Calculated properties

Q: What does PBEsol ΔSCF on r²SCAN+rVV10 geometries give for a surface Ta atom (bonded to 10 Ta, and to Cl and Al of the adsorbate; 0.1 Å above the adsorbate-free surface's top heavy atom; one of 2 alike) beside the adsorbed product of the step AlCl3 → AlCl2* + Cl* on bare Ta(110) (coverage 0.81 per nm²) (remark: its lab check passed, but had no case like this; the product may have lower forms)?
A: The Ta 4f7/2 core-level binding energy (CLBE, Fermi-level reference, aligned to one measured peak) is 22.06 eV and the Ta 4f7/2 core-level shift with respect to the substrate line is 0.50 eV.